formula & case & functional & remark & result \\
\hline
amorphous InGaZnO4 of low density (4.75 g/cm³) & Zn atom (bonded to 3 O; 3.69 Å from the defect) at interstitial H (charge -1; as a hydroxyl; nearest metals Ga at 2.3 Å, Zn at 2.4 Å, In at 2.6 Å, Zn at 2.9 Å and In at 3.0 Å) & HSE06 on r²SCAN geometries & such values missed their lab check; a learned potential made the glass; metals trap two of the electrons, and in HSE06 such forms are almost never as stable as charge +1 & nuclear quadrupole coupling constant C_Q of ⁶⁷Zn 49.6 MHz \\
amorphous In-Ga-Zn-O (In:Ga:Zn = 1:1:2) & Zn atom (neighbours O at 1.85, 1.90 and 1.92 Å; nearest metal Zn at 2.72 Å; 1.73 Å from the defect) at an O vacancy (charge +2; the missing O was bonded to 2 In and 2 Zn; nearest metals Zn at 1.7 Å, In at 2.6 Å, Ga at 3.0 Å, Zn at 3.1 Å and Zn at 3.2 Å) & HSE06 on r²SCAN geometries & such values missed their lab check; a learned potential made the glass; includes a lasting rearrangement of the glass & nuclear quadrupole coupling constant C_Q of ⁶⁷Zn 58.4 MHz; η$_Q$ 0.27 \\
amorphous In-Ga-Zn oxide (In:Ga:Zn = 2:1:1) & Zn atom (bonded to 4 O; 3.19 Å from the defect) at an O vacancy holding one H (charge +1; as H on metal; the missing O was bonded to 2 Ga and 1 Zn; nearest metals Ga at 1.9 Å, Zn at 1.9 Å, Ga at 2.4 Å, Ga at 2.4 Å and Ga at 3.4 Å) & r2SCAN meta-GGA & such values missed their lab check; a learned potential made the glass & nuclear quadrupole coupling constant C_Q of ⁶⁷Zn -4.7 MHz; η$_Q$ 0.78 \\
amorphous Ga-Zn oxide (Ga:Zn = 1:5) & Zn atom (bonded to 4 O at 1.93 to 2.04 Å), defect-free, quenched sample 1 & LAK on r²SCAN geometries & such values missed their lab check; a learned potential made the glass & nuclear quadrupole coupling constant C_Q of ⁶⁷Zn 21.1 MHz \\
amorphous In-Ga-Zn oxide (In:Ga:Zn = 1:1:4) & Zn atom (bonded to 5 O; to 4 O without the defect; 2.43 Å from the defect) at interstitial H (charge +1; as a hydroxyl; nearest metals Zn at 2.3 Å, Zn at 2.4 Å, Zn at 2.4 Å, Zn at 2.6 Å and Zn at 2.7 Å) & HSE06 on r²SCAN geometries & such values missed their lab check; a learned potential made the glass; includes a lasting rearrangement of the glass & nuclear quadrupole coupling constant C_Q of ⁶⁷Zn -13.0 MHz \\
In-Zn-O in the amorphous phase (In:Zn at. ratio 1:3) & Zn atom (bonded to 4 O at 1.94 to 2.08 Å) (the higher in coupling of 2 such), undefected host, quenched structure no. 4 & HSE06 on r²SCAN geometries & such values missed their lab check; a learned potential made the glass & nuclear quadrupole coupling constant C_Q of ⁶⁷Zn 28.2 MHz \\
amorphous In-Ga-Zn-O (In:Ga:Zn = 4:2:3) & Zn atom (neighbours O at 1.93, 1.97, 2.05 and 2.05 Å; nearest metal Ga at 3.16 Å; 2.48 Å from the defect) at interstitial H (charge +1; as a hydroxyl; nearest metals Zn at 2.4 Å, Zn at 2.5 Å, Zn at 2.6 Å, In at 2.8 Å and In at 3.6 Å) & r2SCAN meta-GGA & such values missed their lab check; a learned potential made the glass; includes a lasting rearrangement of the glass & nuclear quadrupole coupling constant C_Q of ⁶⁷Zn -10.8 MHz; η$_Q$ 0.77 \\
amorphous In-Ga-Zn-O (In:Ga:Zn = 5:1:6) & Zn atom (bonded to 4 O at 1.95 to 2.05 Å), undefected host, quenched structure no. 1 & HSE06 on r²SCAN geometries & such values missed their lab check; a learned potential made the glass & nuclear quadrupole coupling constant C_Q of ⁶⁷Zn 21.5 MHz \\
amorphous In-Ga-Zn-O (In:Ga:Zn = 1:3:6) & Zn atom (bonded to 5 O; to 4 O without the defect; 3.63 Å from the defect) at an O vacancy (charge +2; the missing O was bonded to 1 Ga and 3 Zn; nearest metals Zn at 2.0 Å, Zn at 2.5 Å, Zn at 2.7 Å, Ga at 2.8 Å and Ga at 3.1 Å) & HSE06 on r²SCAN geometries & such values missed their lab check; a learned potential made the glass; includes a lasting rearrangement of the glass & nuclear quadrupole coupling constant C_Q of ⁶⁷Zn 23.2 MHz \\
In-Zn-O in the amorphous phase (In:Zn at. ratio 1:5) & Zn atom (bonded to 4 O; 3.29 Å from the defect) at interstitial H (charge -1; as a hydroxyl; nearest metals Zn at 2.4 Å, Zn at 2.5 Å, Zn at 2.5 Å, Zn at 2.6 Å and Zn at 2.7 Å) & LAK on r²SCAN geometries & such values missed their lab check; a learned potential made the glass; metals trap two of the electrons, and in HSE06 such forms are almost never as stable as charge +1; includes a lasting rearrangement of the glass & nuclear quadrupole coupling constant C_Q of ⁶⁷Zn 13.4 MHz \\
Ga-Zn-O in the amorphous phase (Ga:Zn at. ratio 1:2) & Zn atom (bonded to 4 O; 3.51 Å from the defect) at an O vacancy holding one H (charge -1; as H on metal; the missing O was bonded to 2 Ga and 1 Zn; nearest metals Zn at 1.6 Å, Ga at 1.8 Å, Zn at 3.0 Å, Ga at 3.2 Å and Zn at 3.3 Å) & r2SCAN meta-GGA & such values missed their lab check; a learned potential made the glass; metals trap two of the electrons, and in HSE06 such forms are almost never as stable as charge +1; the sign means little, as η is near 1 & nuclear quadrupole coupling constant C_Q of ⁶⁷Zn 22.4 MHz; η$_Q$ 1 \\
amorphous In-Ga-Zn-O (In:Ga:Zn = 3:1:2) & Zn atom (bonded to 4 O; 3.73 Å from the defect) at an O vacancy holding one H (charge -1; as H on metal; the missing O was bonded to 1 In, 1 Ga and 2 Zn; nearest metals Zn at 1.9 Å, Ga at 1.9 Å, Zn at 2.4 Å, In at 3.2 Å and Ga at 3.4 Å) & LAK on r²SCAN geometries & such values missed their lab check; a learned potential made the glass; it may ionize in a larger cell; metals trap two of the electrons, and in HSE06 such forms are almost never as stable as charge +1 & nuclear quadrupole coupling constant C_Q of ⁶⁷Zn 17.2 MHz \\
amorphous In-Ga-Zn-O (In:Ga:Zn = 1:3:2) & Zn atom (neighbours O at 1.91, 2.01 and 2.05 Å; H at 1.64 Å; nearest metal Ga at 3.00 Å; 1.64 Å from the defect) at an O vacancy holding one H (charge -1; as H on metal; the missing O was bonded to 1 In, 1 Ga and 1 Zn; nearest metals Zn at 1.5 Å, Ga at 1.6 Å, In at 2.4 Å, Ga at 3.1 Å and Zn at 3.3 Å) & r2SCAN meta-GGA & such values missed their lab check; a learned potential made the glass; the structure isn't a minimum in HSE06; metals trap two of the electrons, and in HSE06 such forms are almost never as stable as charge +1 & nuclear quadrupole coupling constant C_Q of ⁶⁷Zn -23.2 MHz; η$_Q$ 0.69 \\